formula & system & functional & remark & log10[uptake rate on Mo(110) / uptake rate on SiOCH] at 250 °C \\
\hline
pristine Mo(110) against a methylated amorphous SiO$_2$ model of SiOCH bearing 2.8 Si-CH$_3$ and 1.4 OH groups per nm² & initial uptake of MoCl5 after the inhibitor pyridine (100 Pa; a full layer wherever it stays), p$_{precursor}$ = 10 Pa & transition-state theory on optB88-vdW//r2SCAN+rVV10 (no better than guessing on published processes) & r2SCAN+rVV10 missed its lab check on sticking probabilities; first steps on ideal surfaces, not a film's selectivity; one patch of a glass that a learned potential made; the slab may have a lower form; this approach missed its lab check on selectivity; uptake on Mo(110) may be too high & 2.3 \\